According to HISS, a silver dopant on a hafnium site in monoclinic hafnium dioxide (net spin 1 μB at charge 0 and 0 μB at charge -1) (remark: one charge is never the lowest (negative U); this method missed its lab check) has a transition level above valence band (0/-1) of 1.65 eV and a transition level below conduction band (0/-1) of 4.92 eV.
At the rev-vdW-DF2 level, a layer of atomic O on the Al/Sc-terminated Al3Sc(111) surface (10.3 O atoms/nm²) (remark: this method missed its lab check on pure metals; the layer reconstructs the surface, and other reconstructions may be lower) shows a mean adsorption energy per O atom (O taken from gaseous H2O minus H2, negative if exothermic) of -2.30 eV.
According to rev-vdW-DF2, Mg in place of one Cu atom 1.2 Å below the Cu(110) surface has a height of Mg above the clean surface's top atoms of -0.90 Å, a displacement of Mg from the lattice site of 0.26 Å, a distance from Mg to the nearest Cu of 2.57 Å, a Bader charge of Mg of 1.46 e and a largest displacement of a host atom of 0.21 Å.
At the RPBE//rev-vdW-DF2 level, HI adsorbate on Al3Ta(110), Al-terminated (remark: the same calculation in rev-vdW-DF2 missed its lab check; some starts fell apart, so it may be short-lived) shows an adsorption energy (negative if bound) of 0.01 eV.
At the RPBE level, zirconium mononitride (Fm-3m, no. 225) (in shear on (001) along [110], other stresses relaxed) (remark: not checked against measurements) shows an engineering shear strain at the peak stress of 28 %.
According to r2SCAN, the (110) facet of elemental silicon (Fd-3m, no. 227) (19.2 Å slab, with a stepped cut in a cell of 7.69 × 10.88 Å) (remark: may be a surface state) has a depth of the highest filled level below the vacuum level of 4.94 eV.
According to HSE06 ΔSCF on r²SCAN+rVV10 geometries, a surface Mg atom (bonded to 5 O, and to O of the adsorbate; 0.1 Å above the adsorbate-free surface's top heavy atom; one of 2 alike) beside intact adsorbed acetylacetone (enol) on bare MgO(100) (coverage 0.71 per nm²) (remark: its calibration, in a metal, may not carry over; at best metastable, as a reacted form is lower) has a core-level Mg 2p3/2 binding energy (from the vacuum level of the adsorbate-free surface, calibrated to one measured line) of 53.78 eV.
According to r2SCAN, Si at the Mo/SiO2 coincidence phase boundary, (110) plane of Mo against the O-terminated (0001) plane of α-quartz SiO2 (most stable site, one solute atom per 1.19 nm², matched at 17:6 surface cells, rotated by 4.7°, SiO2 strained by -0.9% and -4.3%) (remark: an idealized interface, with no sites tried inside the SiO2; the partner has distorted) has a shortest Si-O distance from the solute of 1.72 Å, a Bader charge of the Si solute of 0.37 e and a Voronoi volume of the Si solute of 13.8 Å³.
At the binary-encounter-Bethe (BEB) theory on Hartree-Fock orbitals with an ωB97M-V threshold level, gaseous InH(OH)2 (name: hydridodihydroxoindium) (remark: not checked against measurements) shows an electron-impact ionization rate coefficient (Maxwellian electrons, kT = 2 eV) of 1e-16 m³/s, an electron-impact ionization rate coefficient (Maxwellian electrons, kT = 3 eV) of 1e-15 m³/s, an electron-impact ionization rate coefficient (Maxwellian electrons, kT = 5 eV) of 7.7e-15 m³/s and an electron-impact ionization rate coefficient (Maxwellian electrons, kT = 10 eV) of 4.5e-14 m³/s.
According to optB88-vdW on rev-vdW-DF2 geometries, an ordered monolayer of the amine C8H19N (R-NH2 → RNH2*, R = octyl) on clean W(110) (4.72 molecules per nm², 1 per cell) (remark: this kind of calculation missed its lab check; such changes were mostly too negative; noisy by about 0.05 eV) has a change in work function on coating of -2.90 eV.
According to PBE0-D3(BJ)/SMD//B3LYP-D4, neutral Si–Ge bond hydrolysis in Si(GeH3)(OH)2–GeH3 (SiGe cluster model) in water (3 further explicit waters, in pure water, associative path) (remark: this method missed its lab check) has a Gibbs energy of the reactant complex relative to the separated reactants (25 °C) of 6.1 kJ/mol, a Gibbs energy of the first intermediate relative to the separated reactants (adduct, 25 °C) of 67.9 kJ/mol, a Gibbs energy of the second transition state relative to the separated reactants (Si-Ge breaks, 25 °C) of 73.5 kJ/mol, a Gibbs energy of the second intermediate relative to the separated reactants (with the bond broken and a new group on the center, 25 °C) of 51.6 kJ/mol and a Gibbs energy of the product complex relative to the separated reactants (25 °C) of -64.6 kJ/mol.
At the r²SCAN+rVV10 level, a cluster of 6 silver atoms on an octahedrally coordinated (1T) HfS2 monolayer (lowest form found, unreacted with the surface) (remark: this method missed its lab check) shows a binding energy per atom against isolated adatoms (positive if bound) of 0.55 eV, an energy to detach one atom as an isolated adatom of 1.02 eV, an energy per atom relative to the bulk metal of 1.14 eV, a binding energy per atom against free atoms (positive if bound) of 2.04 eV, an energy to split into adsorbed clusters of 4 and 2 atoms of 1.61 eV and an energy to split into adsorbed clusters of 3 and 3 atoms of 0.92 eV.